Computed values

When Ti3Ga4 (Immm) (+2% uniaxial strain along [100]) is calculated with vdW-DF2, the DOS within ~0.2 eV of EF is 0.567 states/eV per atom. When Mo4NbN4 (#87) is calculated with r²SCAN+SOC, the DOS within ~0.2 eV of EF is 0.301 states/eV per atom. We ran r2SCAN on Rh2CoAl4 (P4/mmm) and found that its bulk modulus B is 170 GPa. When Cd2SnSe3S (#8) is calculated with PET-MAD-S 1.6 (machine-learned potential), the bulk modulus B is 27 GPa.